Q: What does r2SCAN+rVV10 give for a surface O atom (bonded to Ga, and to Ta of the adsorbate; 1.0 Å above the adsorbate-free surface's top heavy atom) beside reacted TaCl5 (split into Cl4Ta (on Ga and O) and Cl (on Ga)) on clean (010) surface of β-Ga2O3 (coverage 0.73 per nm²) (remark: the surface is metastable, as it has a lower form; other products may be lower)?
A: The bond length O-Ga is 1.86 Å and the bond length O-Ta (to the adsorbate) is 1.83 Å.

Task: estimate the r2SCAN+rVV10 result for a surface O atom (bonded to Ga, and to Si of the adsorbate; 0.4 Å below the adsorbate-free surface's top heavy atom; one of 2 alike) beside the adsorbed product of the step O-H* + O-SiCl3* → (O)2SiCl2* + HCl (earlier: SiCl4 binds at O-H and loses Cl as HCl) on amorphous InGaZnO4 with a surface OH density of 6.9 nm⁻² (coverage 0.86 per nm²) (remark: one small patch, and a learned potential made the glass; the surface is metastable, as it has a lower form; the product may have lower forms).
Answer: bond length O-Ga 1.83 Å and bond length O-Si (to the adsorbate) 1.60 Å